Calculations on a vacancy of As next to a vacancy of Ga in CuAu-I ordered InGaAs2 (space group P-4m2) (In and Ga in alternate (001) planes (the real alloy is mostly random), charge 0) with r²SCAN yield a Bader charge of As (mean over 2 atoms 2.8 Å from the defect's centre) of -0.55 e, a Bader charge of As (one atom 3.0 Å from the defect's centre) of -0.54 e, a Bader charge of In (mean over 2 atoms 3.7 Å from the defect's centre) of 0.66 e, a Bader charge of Ga (one atom 3.8 Å from the defect's centre) of 0.61 e, a Bader charge of In (one atom 4.2 Å from the defect's centre) of 0.68 e and a Bader charge of In (mean over 3 atoms 4.3 Å from the defect's centre) of 0.68 e. With r²SCAN, we obtain for As on the Ga site in GaAs (q = +2) a Bader charge of As (one atom 0.0 Å from the defect's centre) of 0.07 e, a Bader charge of As (mean over 4 atoms 2.5 Å from the defect's centre) of -0.42 e, a Bader charge of Ga (mean over 9 atoms 4.0 Å from the defect's centre) of 0.66 e and a Bader charge of Ga (mean over 3 atoms 4.1 Å from the defect's centre) of 0.66 e.